Calculations on the gas-phase protolysis WH2Cp2 + PH3 → WH(PH2)Cp2 + H2 with PW6B95-D3(BJ) on a saddle from the learned potential OrbMol-v2 (remark: not checked against measurements; DFT didn't confirm this saddle) yield an E_el(TS) − E_el(separated reactants) for singlet step 1 of 2 of 340.0 kJ mol⁻¹ and an E_el(TS) − E_el(separated reactants) for singlet step 2 of 2 of 391.4 kJ mol⁻¹.
With PW6B95-D3(BJ) on a saddle from the learned potential OrbMol-v2, we obtain for the gas-phase reaction of Ta((CH3)3CN)(N(CH3)2)3 with SiHCl3 giving Ta((CH3)3CN)(N(CH3)2)2(SiCl3) and HN(CH3)2 (remark: not checked against measurements; DFT didn't confirm this saddle) an E_el(TS) − E_el(separated reactants) for singlet step 2 of 2 of 29.2 kJ mol⁻¹.
With r2SCAN-D4 on a saddle from the learned potential OrbMol-v2, we obtain for the gas-phase abstraction Ru(C2H5)Cp(CO)2 + Cl → Ru(CH3CH)Cp(CO)2 + HCl (remark: not checked against measurements; DFT didn't confirm this saddle) a doublet transition-state energy without ZPE, relative to the free reactants of -84.4 kJ mol⁻¹.
Calculations on the gas-phase abstraction GeCl2 + GeH3 → GeCl + GeH3Cl with r2SCAN-D4 on a saddle from the learned potential OrbMol-v2 (remark: not checked against measurements; DFT didn't confirm this saddle) yield a doublet transition-state energy without ZPE, relative to the free reactants of -21.8 kJ mol⁻¹.
Calculations on the gas-phase oxidative addition Ir(CH2CHCH2)(CO)3 + SiH2Cl2 → IrH(CH2CHCH2)(SiHCl2)(CO)3 with PBE0-D3(BJ) on a saddle from the learned potential OrbMol-v2 (remark: not checked against measurements; DFT didn't confirm this saddle) yield an electronic energy of the singlet transition state relative to the separated reactants of 29.3 kJ mol⁻¹.
Calculations on the abstraction reaction Sn(CH3)4 + Br → Sn(CH2)(CH3)3 + HBr in the gas phase with PBE0-D3(BJ) on a saddle from the learned potential OrbMol-v2 (remark: not checked against measurements; DFT didn't confirm this saddle) yield a doublet transition-state energy without ZPE, relative to the free reactants of 21.6 kJ mol⁻¹.
With r2SCAN-D4 on a saddle from the learned potential OrbMol-v2, we obtain for the gas-phase reaction MoOCl4 + Si(OH)3(Si(OH)3) → MoO(Si(OH)3)Cl3 + SiCl(OH)3 (second reactant: a molecular model of an oxygen vacancy, which is an Si-Si bond; surface modeled: silica) (remark: not checked against measurements; DFT didn't confirm this saddle) an electronic energy of the singlet transition state relative to the separated reactants of 83.6 kJ mol⁻¹.
With PBE0-D3(BJ) on a saddle from the learned potential OrbMol-v2, we obtain for the gas-phase protolysis Rh(hfac)(CO)2 + (CH3)2NNH2 → Rh(CH3N(CH3)NH)(CO)2 + Hhfac (Hhfac: hexafluoroacetylacetone (enol), hfac: hexafluoroacetylacetonate) (remark: not checked against measurements; DFT didn't confirm this saddle) an E_el(TS) − E_el(separated reactants) for singlet step 2 of 2 of 9.9 kJ mol⁻¹.
With PBE0-D3(BJ) on a saddle from the learned potential OrbMol-v2, we obtain for the bimolecular gas-phase exchange IrH(CO)4 + Zn(C2H5)2 → Ir(C2H5)(CO)4 + ZnH(C2H5) (remark: not checked against measurements; DFT didn't confirm this saddle) an electronic energy of the singlet transition state relative to the separated reactants of 243.5 kJ mol⁻¹.
With PBE0-D3(BJ) on a saddle from the learned potential OrbMol-v2, we obtain for Ir(CH3O)F5 + CH3OH → Ir(CH3O)2F4 + HF (gas-phase protonolysis) (remark: not checked against measurements; DFT didn't confirm this saddle; strong spin-orbit coupling is left out) a transition-state electronic energy relative to the separated reactants (quartet path, step 1 of 2) of -1.2 kJ/mol.
With PBE0-D3(BJ) on a saddle from the learned potential OrbMol-v2, we obtain for the gas-phase ligand exchange Ru(acac)2(CO)2 + AlH3 → RuH(acac)(CO)2 + AlH2(acac) (acac: acetylacetonate) (remark: not checked against measurements; DFT didn't confirm this saddle) an E_el(TS) − E_el(separated reactants) for singlet step 2 of 2 of -180.3 kJ mol⁻¹.